Simulation summary

[rVV10] Ni2Te6V (#12), under 3 GPa pressure: cell length a = 12.18 Å, length of lattice vector b = 3.728 Å, c = 10.61 Å, ρ = 7.069 g cm⁻³, mean nearest-neighbour distance = 2.603 Å, minimum first-shell distance around Te = 2.569 Å
[GAM] BaF6V (#166): formation energy = -3.27 eV atom⁻¹
[GGA-PBEsol] As2Ba2O7 (#12): formation energy = -2.09 eV atom⁻¹
[AM05] CdO10V4 (#38): density of electronic states g(E) within roughly 0.4 eV on either side of the Fermi level = 0.260 states/eV per atom, spin polarisation in the vicinity of the Fermi level = 75.03 %, max. atomic spin moment m_s = 0.767 Bohr magnetons